Formula, System, Method, Remark, Contrib. of named motion to band [%]
"α-cristobalite SiO2(101) with OSi(CH3)3 and OH surface densities of 2.4 and 2.4 nm⁻², respectively", "band of the rock of CH3 bonded to Si (mixed with the motion of the slab's own bonds; the highest in wavenumber of 3 such; 4 modes per cell) at the reacting site before the step O-H* + HfCl4 → O-HfCl3* + HCl, in-plane cell area of 1.6 nm²", r2SCAN+rVV10, "one of several forms of this termination; less sure, as it couples to atoms that were held", 73